Simulation summary

Compound	Space group	Case	Theory	Remark	Result
single Cs atom on freestanding 1H-MoSe2 monolayer with an Se divacancy formed by removing the top and bottom Se atoms of one column	-	-	r²SCAN+rVV10	not checked against measurements; assumes that the spin changes freely	permeation barrier across the sheet, referenced to the landing site 5.40 eV
amorphous In-Ga-Zn oxide (In:Ga:Zn = 3:1:2)	-	Ga atom (bonded to 4 O at 1.85 to 1.88 Å), defect-free, quenched sample 1	HSE06 on r²SCAN geometries	such values missed their lab check; a learned potential made the glass	⁷¹Ga quadrupolar coupling constant C_Q 14.3 MHz
reaction Al(acac)(CH3)* → Al(acac)* + CH3* on Al-terminated θ-CuAl2(001)	-	acac: acetylacetonate	rev-vdW-DF2	-	stretched Al-C bond length in the TS geometry (bond breaking) 2.59 Å; imaginary frequency of the transition state (magnitude, rigid slab) 82 cm⁻¹; total net Bader charge of the adsorbed species in the TS geometry -0.61 e; ZPE correction to Ea,fwd -0.03 eV
adsorbed OH on W(110)	-	-	rev-vdW-DF2	-	q_Bader(ads) -0.64 e; adsorbate-induced work function change, one adsorbate per 1.14 nm² -0.42 eV; harmonic ν_max of the adsorbate 3610 cm⁻¹
the aqueous oxidation of the Ge-H bond of GeH(SiH3)F-H (a cluster model of SiGe) by HO2⁻	-	3 further explicit waters, etchant at 1 mol/L, multistep oxidation	r²SCAN-D4/SMD//B3LYP-D4	this method missed its lab check; the change with temperature is unreliable; ωB97M-V's barriers for Ge and SiGe are far above those from measured etch rates	log10 of the Eyring rate constant per bond (s⁻¹) at 80 °C and 1 M etchant 2.4
diamond-structure Ge (Fd-3m) in which B replaces 0.781% of the atoms (N_B = 3.4×10²⁰ cm⁻³)	-	neutral dopants on a regular lattice, r2SCAN cell of the dopant-free crystal, SOC off, L valley used for the CBM	LAK on r²SCAN geometries	not checked against measurements	M_rms·V_cell for dopant scattering of holes (q = 0.48 Å⁻¹, states 0.28 eV from Ev) 16 eV Å³
the gas-phase dissociation Fe(PF3)3 → Fe(PF3)2 + PF3	-	-	r²SCAN-D4//ωB97X-D3(BJ)	not checked against measurements	ΔE_diss(0 K) 1.84 eV
monoclinic Al7ScN8	Cm, #8	point defect P_Al, ordered-alloy cell, site 2a, N coordination number 4, mean interatomic distance to these N atoms 1.91 Å	DFT-r2SCAN	-	closest phosphorus–nitrogen distance, charge state -4 1.88 Å; off-center displacement of P (charge state -4) 0.90 Å
TaSi2	P6222	randomly placed Ta vacancies, 12.2 per 100 lattice sites, or 37% of the Ta sites	DFT-PBEsol	-	smallest nearest-neighbour separation between tantalum atoms 3.00 Å; smallest separation between any tantalum atom and its nearest silicon neighbour 2.49 Å; smallest nearest-neighbour separation between silicon atoms 2.35 Å
the reaction Al(C2H5)I* → AlI* + C2H5* on Al-terminated γ-TiAl(110)	-	-	r²SCAN+rVV10//rev-vdW-DF2	the same calculation in rev-vdW-DF2 missed its lab check; the slab's lower magnetic state isn't used	activation energy (Ea) relative to the adsorbed reactant state 0.38 eV
amorphous gallium-zinc oxide (2:1 Ga:Zn)	-	O atom (bonded to 2 Ga and 1 Zn at 1.83 to 1.94 Å), defect-free quenched configuration #2	LAK on r²SCAN geometries	such values missed their lab check; a learned potential made the glass	nuclear quadrupole coupling constant C_Q of ¹⁷O 2.80 MHz
CrB-type NbB	-	monocrystalline with (100) top facet, current flow in the plane of that facet and normal to [001], zero surface specularity	r²SCAN + a Boltzmann size-effect model	not checked against measurements; its bulk resistivity comes from a calculation that missed its lab check	295 K resistivity of a 5 nm-thick film 19.1 micro-ohm cm; 295 K resistivity of a 10 nm-thick film 14.2 micro-ohm cm; 295 K resistivity of a 20 nm-thick film 11.4 micro-ohm cm
aqueous-phase Ge–O bond scission in the GeO2 cluster model Ge(OH)3-OGe(OH)3 by HO2⁻ without O–O cleavage in the anion	-	with 3 extra explicit water molecules and 1 M etchant, via an associative route	PBE0-D3(BJ)/SMD//B3LYP-D4	this method missed its lab check	overall free-energy barrier ΔG‡ (25 °C, largest climb from the reactants or any earlier minimum) 37.0 kJ/mol; log10 of the Eyring rate constant per bond (s⁻¹) at 25 °C and 1 M etchant 6.3
m-HfO2(-111) fluorinated to 18.3 F per nm²	-	ligand transfer F* + BCl3 → Cl* + BFCl2, which hands Cl to a top Hf atom (originally bonded to 5 F and 3 O; already with 2 Cl in place of as many F; already 2.8 Å from its original site), A = 1.31 nm² per surface cell	HSE06-D3(BJ)//r²SCAN+rVV10	r2SCAN+rVV10 missed its lab check on barriers; a higher saddle may lie on the way; other bonds change too; the starting surface has a lower form; the surface is metastable, as it has a lower form	energy barrier from the adsorbed state 0.20 eV; overall energy barrier, desorption included (largest energy rise from any state to any later state) 1.03 eV
CpH adsorbed on Mo(111)	-	-	detailed balance with unit sticking on r²SCAN+rVV10//rev-vdW-DF2	the same calculation in rev-vdW-DF2 missed its lab check on binding energies	log10 k_des (s⁻¹) at 200 °C -9.6; log10 k_des (s⁻¹) at 300 °C -4.8; log10 k_des (s⁻¹) at 400 °C -1.5
chlorine incorporated in place of oxygen in an amorphous Ga-Zn-O network (Ga-to-Zn ratio of 1 to 2)	-	where the host O had bonds of 1.89 Å to Ga and 1.96, 2.01 and 2.02 Å to Zn, Fermi level at the bottom of the conduction band, with respect to 1/2 Cl2 and 1/2 O2	HSE06 (relaxed in HSE06)	a learned potential made the glass; not checked against measurements; one site in one model	defect formation energy E^f[X^q] for q = +1 1.75 eV
bulk crystalline MgCl2	R-3m	etch reaction MgCl2(s) + H2(g) → MgHCl(g) + HCl(g)	RPBE//r²SCAN+rVV10	only r2SCAN+rVV10 has a lab check's verdict	overall energy of reaction per atom etched 3.25 eV
O vacancy near the interface of SiO2 on the (0001) and (000-1) faces of 4H-SiC	-	interface 2, 4H-SiC (000-1) (C face)/amorphous SiO2, d = 1.7 Å into the SiO2, site bonded to 2 Si atoms	DFT-r2SCAN	one site in one model; the same calculation in HSE06 missed its lab check	effective correlation energy U_eff at charge state +1 0.02 eV; effective correlation energy U_eff at charge state 0 1.60 eV; effective correlation energy U_eff at charge state -1 1.06 eV
amorphous In-Ga-Zn oxide (In:Ga:Zn = 2:1:2)	-	Ga atom (bonded to 5 O; 2.52 Å from the defect) at interstitial H (charge +1; as a hydroxyl; nearest metals Zn at 2.4 Å, In at 2.5 Å, Ga at 2.5 Å, Ga at 2.5 Å and Zn at 2.6 Å)	HSE06 on r²SCAN geometries	such values missed their lab check; a learned potential made the glass	⁷¹Ga quadrupolar coupling constant C_Q 12.0 MHz
monoclinic Al7BN8	Cm, #8	point defect P_i, ordered alloy, chemical potentials referenced to the elemental phases	DFT-HSE06	a lower state may be missing; not checked against measurements	formation energy for EF in the middle of the band gap 3.97 eV; favoured charge state with the Fermi energy at the middle of the band gap 3 e; defect formation energy of the +3 charge state for EF at the valence band edge -3.61 eV; defect formation energy of the +1 charge state for EF at the valence band edge 1.64 eV; defect formation energy of the 0 charge state for EF at the valence band edge 4.67 eV; defect formation energy of the -1 charge state for EF at the valence band edge 7.79 eV
aqueous [Bi(HO2)2(H2O2)(OH)(H2O)]	-	square pyramidal, singlet, ligand bound by 2 O and 1 OH, protonated at O ×3 and coordinated O; ligand, in any protonation state: peroxide	B3LYP-D4/C-PCM with 12 explicit outer waters	-	average distance from bismuth to the oxygen donor atoms of the ligand 2.218 Å; mean bond length from Bi to the ligand's OH 2.866 Å; d_avg(Bi–OH) 2.157 Å; mean Bi–O(aqua) distance 2.670 Å; number of H-bonds donated to outer-shell waters 5; number of HOH···solute hydrogen bonds from the outer waters 6
Al-terminated D023 Al3Zr(001) with a flat, clean surface	-	cut with its top layer 2.14 Å above the next (Al/Zr) layer, primitive surface cell	DFT-r2SCAN	-	Δd12/d12 -3.8 %
ZnO (wurtzite), Mg content 16.7% of cation sites	-	zero external stress, single Zn40Mg8O48 SQS cell, lowest-lying free (unconstrained) switching path found, 48-f.u. cell	HSE06 on r²SCAN+rVV10 geometries	not checked against measurements	energy barrier to polarisation reversal, ΔEb 51.7 meV per formula unit
In-Ga-Zn oxide (amorphous, 2:1:1 metal atomic ratio)	-	O atom (neighbours Ga at 1.84 Å (which has 4 O), Zn at 2.01 Å (4 O), In at 2.10 Å (5 O); 2.46 Å from the defect) at an O vacancy (charge +2; the missing O was bonded to 2 In and 1 Zn; nearest metals In at 2.2 Å, Zn at 2.4 Å, In at 2.4 Å, In at 3.1 Å and Zn at 3.2 Å)	r²SCAN with half a core hole	such values missed their lab check; a learned potential made the glass	O K-edge NEXAFS onset shift referenced to the same atom without the defect -0.64 eV; ΔE_centroid (O K-edge XAS, relative to the same atom without the defect) -0.27 eV
4H-SiC	-	point defect Cu_Si, Wyckoff 2b site, 4-fold coordinated by C, mean neighbour distance 1.89 Å	r²SCAN with HSE06 band edges	a further charge may be stable; this method missed its lab check	most positive thermodynamically stable charge state 0.00 e; lowest value of q among the stable charge states -3 e
one V atom on free-standing nanoporous graphene with a pore made by removing one carbon hexagon, its 6 rim atoms replaced by N	-	-	RPBE on r²SCAN+rVV10 geometries	the same calculation in r2SCAN+rVV10 missed its lab check	depth of the deepest binding site below the free-atom energy (positive if bound) 5.40 eV; energy change from an adatom on the pristine sheet to the most stable site -4.74 eV
interstitial O in a stack of orthorhombic Hf0.5Zr0.5O2 between W(001) electrodes with 6.0 more O per nm²	-	1.9 angstrom from the electrode's outer atomic plane at interface no. 1, 7.5×10¹³ per square centimetre	DFT-HSE06	one site in one model; the defect moves or rebonds away from this site	number of electrons the electrode gains from the defect, from Bader analysis -1.06; qB(O), the net Bader charge -1.30 e
amorphous-phase InGaZnO4	-	O atom (bonded to 2 In and 2 Ga; 3.10 Å from the defect) at an O vacancy (charge 0; the missing O was bonded to 1 Ga and 3 Zn; nearest metals Zn at 1.7 Å, Zn at 1.8 Å, Ga at 1.8 Å, Zn at 2.6 Å and In at 3.4 Å)	DFT-r2SCAN	such values missed their lab check; a learned potential made the glass	nuclear quadrupole coupling constant C_Q of ¹⁷O -3.32 MHz; EFG asymmetry parameter η 0.60
one Mn atom on free-standing monolayer 1T-PtSe2 with one Pt vacancy	-	-	r²SCAN+rVV10	not checked against measurements; the atom pulls one of the sheet's from its place; the atom falls into the opening, which then holds it; a hop in from further out wasn't calculated; leaving the opening costs more	penetration barrier from above, relative to the landing site 0.00 eV
gas-phase ion-pair dissociation e⁻ + SnH2(C2H4) → SnH(C2H4)⁺ + H⁻ + e⁻	-	-	PBE0-D3(BJ)//ωB97X-D3(BJ)	not checked against measurements	thermodynamic energy threshold E_thr at 0 K 8.53 eV
hexagonal AlAuSc	P-62c, #190	r2SCAN-relaxed structure	PBEsol + Boltzmann transport with a constant relaxation time	the same calculation in r2SCAN missed its lab check on Hall coefficients for a constant mean free path; so anisotropic that a polycrystal's value can lie far from the mean	ordinary low-field Hall coefficient RH for B ∥ a at 295 K (negative for electrons) 2.39 ×10⁻¹⁰ m³/C; ordinary weak-field Hall coefficient at 295 K with the field along the c axis (negative for electron-like carriers) 44.6 ×10⁻¹⁰ m³/C; directionally averaged low-field Hall coefficient R0 at T = 295 K 16.5 ×10⁻¹⁰ m³/C
gaseous [Al(NMe2)3]2	-	name: tris(dimethylamido)aluminium dimer	ωB97M-V//ωB97X-D3(BJ)	not checked against measurements	adiabatic ionisation potential (AIP) for forming the rearranged cation 6.70 eV